First-principles data

r2SCAN gives LaRh2H4 [#88] a volume per atom of 11 Å³ per atom.

HSE06 gives K2PtS2 [Immm] a calculated Eg of 2.4 eV.

the RPA on formation and cohesion (on PBEsol's orbitals) predicts that VTcB2 [Pmc21] has a random-phase-approximation (RPA) formation energy of -0.62 eV/atom and a cohesive energy in the random-phase approximation of 6.34 eV/atom.

r2SCAN predicts that CaGa3N3 [R3m] has a formation energy from the elements of -0.7 eV/atom.

r2SCAN gives Na3TcCl6 [#148] a mass density of 2.59 g/cm^3, a decomposition energy (negative if stable) of 59 meV atom⁻¹ and an atomization energy per atom of 3.33 eV/atom.

r2SCAN predicts that Pa2InC [#194] has a formation energy from the elements of -0.3 eV/atom.

PBEsol+DMFT on the frontier bands at 600 K, paramagnetic gives Ba2TiVO6 [#123] (kelvin: 600) a band gap in the paramagnetic state (frontier-band DMFT) of 0.0 eV, a mass enhancement factor from dynamical mean-field theory applied to the frontier bands of 2.4, a γ_DMFT per f.u. in the frontier-band model of 17.8 mJ/(mol K²), a screened local moment along a single axis in paramagnetic frontier-band DMFT of 0.6 Bohr magnetons and a z component of the instantaneous local moment in frontier-band DMFT of 1.02 Bohr magnetons.

r2SCAN+U+rVV10 predicts that WICl2 [#63] has a mass density of 5.26 g/cm^3.

r2SCAN gives KAu2Bi [#59] a volume per atom of 31 Å³ per atom.

r2SCAN predicts that YTiS3 [#63] has a mass density of 3.99 g/cm^3, a decomposition energy (negative if stable) of 44 meV atom⁻¹ and an atomization energy per atom of 5.51 eV/atom.

r2SCAN+rVV10 gives CsSrBi [P63/mmc] a mass density of 5.91 g/cm^3, a decomposition energy (negative if stable) of 75 meV atom⁻¹ and an atomization energy per atom of 2.59 eV/atom.

r2SCAN+rVV10 gives PdPt3Se4 [#65] a modulus of rigidity (G) of 21 GPa and a Young's modulus of 58 GPa.

HSE06 gives NaBiHf2O6 [Amm2] a volume per atom of 14 Å³ per atom.

r2SCAN predicts that Mg3B2N4 [#164] has a magnetic moment of 0.0 μ_B/atom.

r2SCAN gives KNaTa2O6 [#139] a formation energy from the elements of -2.9 eV/atom.

r2SCAN+rVV10 gives MnAlSi [#129] a calculated Eg of 0.0 eV.